Calculated properties

[r²SCAN+rVV10] hydrogen-passivated silicon (001) 2×1 surface having SB steps without rebonded edge atoms, reaction SiH3(g) + H* → SiH4(g) (abstraction by a radical) at a surface Si atom at a step's edge, 4.73 nm² cell (remark: this method missed its lab check on barriers; a barrierless path may exist): transition-state energy (relative to the separated reactants) = -0.17 eV, reverse barrier (from the adsorbed products) = 0.56 eV
[DFT-r2SCAN] amorphous phase of In-Ga-Zn-O with 2:2:1 cation stoichiometry, O atom (bonded to 1 In and 2 Ga; 3.40 Å from the defect) at interstitial H (charge -1; as H on metal; nearest metals In at 1.9 Å, In at 2.0 Å, In at 2.8 Å, In at 3.1 Å and In at 3.4 Å) (remark: not checked against measurements; a learned potential made the glass; usually not the lowest form at this charge; without the cell's charged background, about 0.2 eV higher per unit of positive charge; with the core hole its sign may differ): initial-state O 1s binding-energy shift (relative to its element's mean in the defect-free film) = -0.39 eV, initial-state O 1s binding-energy shift (relative to the same atom without the defect) = -0.10 eV
[harmonic transition-state theory on RPBE//rev-vdW-DF2] C2H6(ads) → C2H5(ads) + H(ads) on the Ru(10-11) surface (remark: the reactant is unbound in this method, so this means little): log10 of the forward rate constant in s⁻¹ (200 °C) = 5.5, log10 of the forward rate constant in s⁻¹ (300 °C) = 6.6, log10 of the forward rate constant in s⁻¹ (400 °C) = 7.4
[rev-vdW-DF2] CH3NCH adsorbed on Mo(321) (remark: this method missed its lab check): formation energy (against CH4(g), NH3(g) and H2(g)) = 0.74 eV
[r²SCAN+rVV10] silicon-doped wurtzite AlN (6.25% of the cation sites) with 2.08% compensating cation vacancies, (0001) film at +3% biaxial strain, one quasi-random Al44Si3N48 cell (remark: this method missed its lab check): optical permittivity perpendicular to c = 4.29, optical permittivity along c = 4.42
[transition-state theory on rev-vdW-DF2//r²SCAN+rVV10] Cu2O(100) with 5.6 bridging OH per 100 Å² (model for the native oxide on copper), reaction butanal → butanal* (bound by its C and its O), 1.43 nm² cell, gas at 10 Pa (remark: this method missed its lab check on sticking probabilities): Arrhenius activation energy of the reaction from the adsorbed state (250 °C) = 0.84 eV, log10 of the rate constant of the reaction from the adsorbed state in s⁻¹ (250 °C) = 3.7, log10 of the reverse rate constant in s⁻¹ (250 °C) = 5.0, log10 of the forward rate per site in s⁻¹, ignoring the reverse reaction (250 °C) = -3.7
[r²SCAN+rVV10] C2H2 on clean anatase TiO2(101), coverage 0.86 per nm², intact (remark: some Bader basins are ill defined): net Bader charge on the adsorbate = 0.05 e
[DFT-r2SCAN] non-crystalline In-Zn oxide of metal composition In:Zn = 2:1, Zn atom (bonded to 4 O; 3.37 Å from the defect) at an O vacancy (charge 0; the missing O was bonded to 3 In; nearest metals In at 1.4 Å, In at 2.1 Å, In at 2.4 Å, In at 3.3 Å and In at 3.3 Å) (remark: such values missed their lab check; a learned potential made the glass): quadrupole coupling C_Q of ⁶⁷Zn = 9.7 MHz, field-gradient asymmetry η = 0.45
[ωB97X-D3(BJ)] gaseous Zr(SH)3⁺, singlet, cation of: tris(sulfanyl)zirconium: zero-point energy = 0.726 eV, lowest harmonic wavenumber = 69 cm-1, highest harmonic wavenumber = 2688 cm-1
[B3LYP-D4/C-PCM] fifth transition state in the aqueous cleavage of the Si-N bond of Si(NH2)2F-NHSiH3 (a cluster model of silicon nitride) by NH2O⁻, 3 further explicit waters, etchant at 1 mol/L, associative path; at this point: Si-N breaks (remark: the vibrations don't confirm a saddle): Si-N distance (bond to the leaving group) = 2.865 Å, magnitude of the imaginary frequency = 23 cm-1
[r²SCAN-D4/SMD//B3LYP-D4] the aqueous oxidation of the Si-C bond of SiF3-CH3 (a cluster model of a low-k organosilicate) by H2O2, 3 further explicit waters, etchant at 1 mol/L, multistep oxidation (remark: this method missed its lab check; in ωB97M-V/SMD it lies below a neighboring minimum, so is no barrier from that side): Gibbs energy of the first transition state relative to the separated reactants (Si-O forms and H transfer, 25 °C) = 38.2 kJ/mol
[B2GP-PLYP-D3(BJ)//ωB97X-D3(BJ)] dissociative electron attachment to gas-phase Co(SiH3)(CO)3 producing Co(SiH3)(CO)2⁻ and CO (remark: not checked against measurements; the double hybrid and the other functionals disagree; spin-contaminated): thermochemical threshold energy at 0 K = 2.11 eV
[ωB97X-D3(BJ)] gaseous InHFCl⁺, doublet, cation of: chlorofluorohydridoindium: Hirshfeld spin population on the F atom = 0.02, Hirshfeld spin population on the Cl atom = 0.97
[r²SCAN-D4//ωB97X-D3(BJ)] gas-phase abstraction from ZnCl2 by SiH3 to form ZnCl and SiH3Cl (remark: the same calculation in ωB97M-V missed its lab check on activation energies): activation enthalpy at 298 K (from separated reactants, doublet path) = -3.0 kJ/mol
[HSE06//r²SCAN+rVV10] hydroxylated wurtzite ZnO(0001), with 5.6 bridging OH per nm², 1.08 nm² cell (remark: the polar slab has an unscreened field): highest occupied level of the slab (relative to vacuum) = -5.00 eV, lowest unoccupied level of the slab (relative to vacuum) = -2.15 eV
[r²SCAN+rVV10] bare AlN(10-10), etch step *AlCl2 + HCl(g) → *AlCl2-Cl + H (on 1 N) (HCl splitting its H-Cl bond; once the site has reacted with 2 HCl), 0.93 nm² cell (remark: the reference surface relaxed to a lower form; the saddle covers only a later part of the step; the site starts with other ligands than the equation's; charges from the smooth valence density): total Bader charge of the atoms that came from the gas (at the transition state) = -0.41 e
[PBEsol + Landauer transport] Σ3 (22-1)/(001)[1-10] asymmetric tilt grain boundary in fluorite NiSi2 (remark: the same calculation in r2SCAN missed its lab check on pure metals' clean boundaries): specific resistance = 2.54 fΩ m², mean electron reflection probability (incident from the (22-1) grain) = 61.3 %, mean electron reflection probability (incident from the (001) grain) = 57.1 %, Landauer conductance per area = 0.2331 ×10¹⁵ S/m²
[r²SCAN-D4//ωB97X-D3(BJ)] Cl⁻ production by DEA to gas-phase CoCl2(NH2) with CoCl(NH2) as the neutral fragment (remark: not checked against measurements; an electronic state is unsure): thermochemical threshold energy at 0 K = -0.71 eV
[CCSD(T)//ωB97X-D3(BJ)] cleavage of the InCl–NH2 bond in gas-phase InCl(NH2) (remark: not checked against measurements): bond dissociation energy at 0 K = 0.89 eV
[rev-vdW-DF2] gaseous C22H49N3Si3 (SMILES C[Si](C)(C)N(C(=NC1CCCCC1)N([Si](C)(C)C)[Si](C)(C)C)C1CCCCC1), from the crystal with space group P-1, 2 formula units per primitive cell: dipole moment = 2.01 D, lowest harmonic wavenumber = 25 cm-1, mean Si-N bond length = 1.783 Å, mean Si-C bond length = 1.883 Å
[B2GP-PLYP-D3(BJ)//ωB97X-D3(BJ)] gaseous NiO2, name: nickel dioxide (remark: this method's mean absolute error is over its lab check's limit; a ground state's spin is unsure): adiabatic ionization energy = 10.15 eV
[r²SCAN-D4/SMD//B3LYP-D4 with no outer waters] aqueous conversion of [Sn(C6H5N3)(OH)(H2O)2]⁺ (distorted seesaw, singlet, ligand bound by 1 ring N, protonated at ring N) to [Sn(C6H5N3)(OH)(H2O)]⁺ (trigonal pyramidal, singlet, ligand bound by 1 ring N, protonated at ring N), balanced by liquid water; ligand, in any protonation state: benzotriazole (remark: not checked against measurements): standard Gibbs energy change at 25 °C = -7.5 kJ/mol
[RPBE on r²SCAN+rVV10 geometries] short-circuited metal-insulator-metal stack (metal: Ag(110), insulator: wurtzite AlN(0001)), 8 cation planes thick, fcc Ag strained to fit the film, abrupt single-domain model (remark: not checked against measurements; the electrode is strained by up to 7.0%; an electrode reconstructed): out-of-plane electric field in the film (negative if it opposes the polarization) = -7.5 MV/cm
[PBEsol ΔSCF on r²SCAN geometries] zircon (ZrSiO4), vacant Zr site, charge -4, atom: Zr with 8 O at 1.97 to 2.45 Å, 3.5 Å from the defect (remark: such values missed their lab check, which had only other elements): core-level Zr 3d binding-energy shift (relative to the perfect crystal) = -1.36 eV